We ran r2SCAN meta-GGA on the (11-20) surface plane of ordered TaW0.5Mo0.5C2 (P3m1, no. 156) (slab thickness = 7.4 Å) and found that its work function is 4.30 eV.

When the (100) surface plane of Nb2WMo8 (C2/m, no. 12) (slab thickness = 7.8 Å) is calculated with r²SCAN+SOC, the work function is 3.90 eV.